DFT results

With rev-vdW-DF2//r²SCAN+rVV10, we obtain for the reaction Si-H* + NiCp2 → Si-Ni(C5H5)* + CpH (ligand exchange on a hydrogen-ended surface) on Si(100)-(2×1):H, one H per surface dimer atom (1.18 nm² cell) (remark: not checked against measurements; includes a rearrangement after desorption) a desorption energy of the gaseous product of -0.09 eV.
Calculations on the reaction O-Co(C5H5)* + H2S → O-Co(SH)* + CpH (co-reactant's ligand exchange; following O-H* + CoCp2 → O-Co(C5H5)* + CpH; the grafted Co is bonded to one O and one OH of the surface) on α-cristobalite SiO2(101) with single silanols (one OH per surface Si) at 4.9 per nm² (1.63 nm² cell) with RPBE//r²SCAN+rVV10 (remark: not checked against measurements; the reference surface isn't in its lowest form) yield a desorption energy of the gaseous product of 0.56 eV.
Calculations on the etch step *TiF2 + *O + HF(g) + H2O(g) → *TiF2-F + *O-H + H2O(g) (HF splitting its H-F bond over TiF2 and O, with H2O as the proton's relay) on fluorinated rutile TiO2(110), with 5.2 terminal F and 5.2 bridging F per nm² (at a site where one Ti atom starts bonded to O at 1.86, O at 1.90, O at 1.90, O at 2.02, F at 1.97, F at 1.97 Å, 1.15 nm² cell) with ωB97M-V//r²SCAN+rVV10 (remark: not checked against measurements; a better way to the gas may need less; sensitive to the slab's thickness; the product is barely a minimum; the surface is metastable, as it has a lower form) yield a desorption energy of the gaseous product of 0.58 eV.
With rev-vdW-DF2//r²SCAN+rVV10, we obtain for the etch step (*N)2SiF2 + HF(g) + H2O(g) → (*N)SiF3 + *NH + H2O(g) (HF breaking the Si-N back bond, with H2O as the proton's relay; once the site has reacted with 1 HF; the site also has a dative bond to *NH2) on β-Si3N4(0001) passivated by 6.0 NH2 and 6.0 NH per nm² (1.50 nm² cell) (remark: not checked against measurements; a better way to the gas may need less) a desorption energy of the gaseous product of 0.39 eV.